r2SCAN+rVV10 gives the band of the bend of OH bonded to Si (mixed with the rock of CH2 bonded to C and N; rock of CH3 bonded to C; the 2nd highest in wavenumber of 3 such; 2 modes per cell) at the reacting site after the step O-H* + Hf(NEtMe)4 → O-Hf(NEtMe)3* + HNEtMe on amorphous SiO2 slab bearing 4.1 OH per square nanometer of surface (1.5 nm² cell) (remark: one small patch, and a learned potential made the glass; the product may have lower forms) a band composition (share of the assigned motion) of 33 %.
r2SCAN+rVV10 gives the band of the bend of SiH bonded to two Si (mixed with the bend of H bonded to two Si; the lower in wavenumber of 2 such; one mode per cell) at the reacting site after the step Cl* + H* → HCl(g) (with both atoms from the first of two neighbouring top atoms that aren't dimerised (SiH-Cl and SiH-H); each site atom also has an outer H) on (001) face of silicon (2×1 structure, rest of the surface covered with H) (2.4 nm² cell) (remark: the product may have lower forms) a band composition (share of the assigned motion) of 69 %.